Simulation summary

diamond-cubic Ge, carbon–nitrogen defect pair (C_Ge–N_Ge), at the measured lattice, charge 0, spin 1/2, about C3v symmetry, nucleus: Ge with 4 Ge at 2.45 Å, 5.78 Å from the atom with the most spin, mean of 3 alike | r²SCAN on HSE06 geometries (remark: the isotropic part lacks core polarization) | isotropic ⁷³Ge hyperfine coupling a: -3.48 MHz | axial ⁷³Ge hyperfine coupling b (A∥ = a + 2b): -0.93 MHz
zinc-blende Si0.5Ge0.5, cadmium incorporated on the silicon sublattice (Cd_Si), an ordered alloy, charge -1, spin 1/2, about Cs symmetry, nucleus: Ge with 4 Si at 2.40 to 2.41 Å, 3.79 Å from the atom with the most spin, mean of 2 alike | DD-PBE0 on HSE06 geometries (remark: sensitive to the k-mesh; the isotropic part lacks core polarization) | isotropic ⁷³Ge hyperfine coupling a: -6.28 MHz | axial ⁷³Ge hyperfine coupling b (A∥ = a + 2b): -2.01 MHz
alpha-quartz GeO2, silicon–yttrium defect pair (Si_Ge–Y_Ge), charge 0, spin 1/2, about C1 symmetry, nucleus: Ge with 4 O at 1.73 to 1.80 Å, 1.8 Å from the atom with the most spin | DD-PBE0 on HSE06 geometries (remark: a lower, rearranged state exists; the isotropic part lacks core polarization) | isotropic ⁷³Ge hyperfine coupling a: 20.7 MHz | axial ⁷³Ge hyperfine coupling b (A∥ = a + 2b): 0.53 MHz
α-Al2O3 (space group R-3c), Ge on Al's site next to Ge on Al's site, charge +1, spin 1/2, about C3 symmetry, nucleus: Ge with 3 O at 1.89 Å, part of the defect and with the most spin | PBEsol on HSE06 geometries (remark: this charge is never the stable one; the isotropic part lacks core polarization) | isotropic ⁷³Ge hyperfine coupling a: -1415 MHz | axial ⁷³Ge hyperfine coupling b (A∥ = a + 2b): -2.89 MHz
β-Si3N4 (space group P63/m), Ge on Si's site next to P on Si's site, charge 0, spin 1/2, about C1 symmetry, nucleus: Ge with 4 N at 1.86 to 2.02 Å, part of the defect and with the most spin | DD-PBE0 on HSE06 geometries (remark: this charge is never the stable one; the isotropic part lacks core polarization) | isotropic ⁷³Ge hyperfine coupling a: -679 MHz | axial ⁷³Ge hyperfine coupling b (A∥ = a + 2b): -11.9 MHz
hexagonal La2O3, germanium–oxygen defect pair (Ge_La–O_i), charge +2, spin 1/2, about C1 symmetry, nucleus: Ge with 4 O at 1.76 to 1.81 Å, part of the defect, 2.79 Å from the atom with the most spin | hybrid DFT (HSE06) (remark: the isotropic part lacks core polarization) | isotropic ⁷³Ge hyperfine coupling a: 1.56 MHz | axial ⁷³Ge hyperfine coupling b (A∥ = a + 2b): -0.03 MHz
2H-AlN, germanium–yttrium defect pair (Ge_Al–Y_Al), charge 0, spin 1/2, about C1 symmetry, nucleus: Ge with 4 N at 1.91 to 1.96 Å, part of the defect and with the most spin | DD-PBE0 on HSE06 geometries (remark: this charge is never the stable one; the isotropic part lacks core polarization) | isotropic ⁷³Ge hyperfine coupling a: -261 MHz | axial ⁷³Ge hyperfine coupling b (A∥ = a + 2b): -10.6 MHz